Computed values

monoclinic ZrO2 (space group P21/c), Al on Zr's site next to C on O's site, charge +2, spin 1/2, on the O site with 3 Zr at a mean 2.09 Å, about C1 symmetry, nucleus: Zr with 7 O at 2.03 to 2.36 Å, 3.41 Å from the atom with the most spin by HSE06 (remark: the isotropic part lacks core polarization) => axial ⁹¹Zr hyperfine coupling b (A∥ = a + 2b) -1.05 MHz